## monoclinic Ba$_3$Cu$_2$Ga (C2/m)
r2SCAN meta-GGA results
formation energy: -0.2 eV/atom

## trigonal LiZn$_2$ScS$_4$ (P$\bar{3}$m1), temperature: 1200
PET-MAD, by classical dynamics at 300 K results
linear thermal expansion at 300 K in dynamics under a universal potential: 16.3 10⁻⁶/K

## triclinic Cu$_2$InAlSe$_2$S$_2$ (P1)
r2SCAN meta-GGA results
density: 4.78 g/cm³
energy above competing phases: 42 meV/atom
cohesive energy: 3.82 eV/atom

## Cs3PrN2 (C2/m)
r2SCAN meta-GGA results
remark: 4f levels left out
calculated band gap: 0.0 eV

## triclinic OsSe$_6$ (P1)
r²SCAN+rVV10 results
net magnetic moment: 0.0 μB/atom

## orthorhombic Co$_2$TiSi (Pnma)
r2SCAN meta-GGA results
volume: 12 Å³/atom

## monoclinic Mg$_2$ScV$_3$N$_6$ (C2/m)
r2SCAN meta-GGA results
remark: the magnetic order is undecided
largest atomic moment: 0.85 μB
magnetisation: 0.00 T
size of the spin polarisation at Fermi level: 0.00 %
lead of parallel spins over the best other order: -7 meV per magnetic atom

## CuCoSe2 (Cm)
r2SCAN meta-GGA results
shear modulus: 18 GPa
Young's modulus: 50 GPa